First-principles data

RPBE//r2SCAN+rVV10 run on H-terminated Si(110), reaction GeCl2(g) + H* → GeHCl2* (insertion in a surface bond) at a surface Si atom, cell cross-section 1.25 nm² parallel to the surface (remark: not checked against measurements) finished: pre-reaction adsorption energy, negative when bound = 0.09 eV, E(product) − E(separated reactants) = 0.02 eV
r2SCAN+rVV10 run on hydroxylated α-cristobalite SiO2(101) with 4.9 single silanols per nm², reaction O-H* + Y(MeCp)3 → O-Y(MeCp)2* + MeCpH (first ligand exchange), cell cross-section 1.63 nm² parallel to the surface (remark: not checked against measurements) finished: pre-reaction adsorption energy, negative when bound = -1.41 eV, energy of reaction between isolated reactants and isolated products = -0.80 eV, ΔE_rxn from the separated reactants to the separated products, at the most favourable site found = -1.14 eV, energy change from separated reactants to products still adsorbed on the surface = -1.58 eV, desorption energy E_des (gaseous product) = 0.78 eV